Task: estimate the PBE result for C$_{2}$Ru [Immm] (on the lattice of RuB2).
Answer: density of states within about 0.4 eV of the Fermi energy 0.330 states/eV per atom, polarization-averaged intraband plasma energy 4.958 eV and directionally averaged resistivity–mean free path product 12.50 10⁻¹⁶ Ω m²

Task: estimate the EAM (force field) result for Co$_{3}$Cu$_{2}$Ni$_{3}$ [R$\bar{3}$m].
Answer: frequency of the lowest Γ-point optical mode (negative values denote imaginary frequencies) 94.43 cm-1

Q: What does vdW-DF-C09 give for ClNbP [P$\bar{6}$m2] (at 3 GPa)?
A: The density of states within about 0.4 eV of the Fermi energy is 0.620 states/eV per atom.

Q: What does r2SCAN give for iron(III) oxyfluoride [Pmn2$_{1}$] (-2.4% biaxial strain in the (001) plane) (remark: doubtful)?
A: The strain energy per atom is 7.829 meV per atom.

Task: estimate the r2SCAN result for HfZrO4 [Pc].
Answer: m$_{e}$* 1.97 m0

Q: What does PBEsol give for MnNiSSe [R3m]?
A: The magnetic moment per atom is 0.0 μ_B/atom.

Q: What does LDA give for half-Heusler BiCoZr (remark: without LO-TO splitting)?
A: The highest phonon wavenumber at q = 0 (without LO–TO splitting) is 227 cm-1.

Q: What does PET-MAD-S 1.6 (machine-learned potential) give for KIn2Ga [F-43m]?
A: The elastic modulus C$_{11}$ is 35.19 GPa, the elastic modulus C$_{12}$ is 22.94 GPa and the elastic modulus C$_{44}$ is -11.75 GPa.

Task: estimate the MEAM (force field) result for Cu$_{3}$Pt$_{2}$ [R$\bar{3}$m].
Answer: elastic modulus C$_{44}$ 48.10 GPa, ν (Hill average) 0.367, speed of sound (longitudinal, polycrystalline) 4.285 km s⁻¹, polycrystalline shear wave velocity 1.965 km s⁻¹ and Debye temperature derived from elastic moduli 277.4 K

Task: estimate the r2SCAN+rVV10 result for MoReTe$_{4}$ [P$\bar{6}$m2] (at 3 GPa).
Answer: density of states within about 0.2 eV of the Fermi energy 0.553 states/eV per atom

Task: estimate the HSE06 result for Hg2ZnTe3 [C2] (+1% uniaxial strain along [100]).
Answer: calculated band gap 1.3 eV

Task: estimate the PBE result for MgTe$_{3}$Zn$_{2}$ [P3m1].
Answer: average volume per atom 31 Å³ per atom

Task: estimate the GLLB-SC result for lead(II) titanate [Amm2] (on the lattice of PbZrO3).
Answer: harmonic mean of the directional hole effective masses 0.822 m0

Q: What does rev-vdW-DF2 give for W3NbS8 [P-6m2] (remark: doubtful: it includes the strain energy of another functional's geometry)?
A: The heat of formation is -1.0 eV per atom.

Q: What does PET-OMAD-S (machine-learned potential) give for TaSiGe2 [P3m1] (remark: without LO-TO splitting)?
A: The highest phonon wavenumber at q = 0 (without LO–TO splitting) is 367 cm-1.

Task: estimate the MACE-MPA-0 (machine-learned potential) result for Ca2ZrSnO6 [P4/mmm] (remark: without LO-TO splitting).
Answer: highest phonon wavenumber at q = 0 (without LO–TO splitting) 790 cm-1